Crystal & Space group & Case & Functional & Remark & Result \\
\hline
TiZr5N6 & P-6m2 & Nb substituting for Zr (site 2 of 3), 20% Nb & TPSS & - & average DOS within approximately ±0.4 eV of the Fermi level 0.318 states/eV per atom \\
ordered WVS2.5Te1.5 & Cm, monoclinic & - & DFT (LDA) & - & average DOS within approximately ±0.4 eV of the Fermi level 0.469 states/eV per atom \\
AlAsGaN & P3m1, trigonal & Li_i⁰ defect, 32-atom cell & DFT-PBEsol & - & average DOS within approximately ±0.4 eV of the Fermi level 0.118 states/eV per atom \\
HfN3Zr2 & P-3m1, trigonal & - & DFT-PBE & - & average DOS within approximately ±0.4 eV of the Fermi level 0.305 states/eV per atom \\
N2NbZr & P-6m2, hexagonal & - & DFT-r2SCAN & - & average DOS within approximately ±0.4 eV of the Fermi level 0.370 states/eV per atom \\
S4SnW & - & two-dimensional structure & rev-vdW-DF2 & - & average DOS within approximately ±0.4 eV of the Fermi level 0.317 states/eV per atom \\
Hf5N6Zr & P-6m2, hexagonal & V_Hf⁰ defect (site 3 of 3), 48-atom cell & DFT-r2SCAN & - & average DOS within approximately ±0.4 eV of the Fermi level 0.236 states/eV per atom \\
CuPt-ordered Ga2AsSb & R3m & - & MS2 & doubtful & average DOS within approximately ±0.4 eV of the Fermi level 0.035 states/eV per atom \\
ordered Zr0.5Ti0.5Si2 & F222, orthorhombic & - & SCAN & - & average DOS within approximately ±0.4 eV of the Fermi level 0.345 states/eV per atom \\
Nb4As3N & C2 & - & DFT-PBE & - & average DOS within approximately ±0.4 eV of the Fermi level 0.285 states/eV per atom \\
Al2Li3Pd3 & Pmm2, orthorhombic & Co_Pd defect (site 1 of 2), 1 in 12 & DFT-PBE & - & average DOS within approximately ±0.4 eV of the Fermi level 0.463 states/eV per atom; degree of spin polarisation around E_F -13.13 %; total magnetization of the cell 1.455 Bohr magnetons; highest spin magnetic moment among all atomic sites 1.293 Bohr magnetons \\
NbSe4Y & P-6m2, hexagonal & V_Se⁰ defect (next to 3 Nb), 24-atom cell & PBE+D3(BJ) & doubtful & average DOS within approximately ±0.4 eV of the Fermi level 0.645 states/eV per atom \\
C15b Cu4MgSn & - & - & PBEsol+SOC & - & average DOS within approximately ±0.4 eV of the Fermi level 0.194 states/eV per atom \\
PdSe2 & Pa-3 & Co substituting for Pd, 25% Co & DFT-r2SCAN & - & average DOS within approximately ±0.4 eV of the Fermi level 0.604 states/eV per atom \\
O4TaW & P-6m2, hexagonal & - & DFT-r2SCAN & doubtful & average DOS within approximately ±0.4 eV of the Fermi level 0.340 states/eV per atom \\
alpha-Cl3Ti & - & Cd_Ti defect, 25% Cd & PBE+D3(BJ) & doubtful & average DOS within approximately ±0.4 eV of the Fermi level 0.515 states/eV per atom; degree of spin polarisation around E_F 71.86 % \\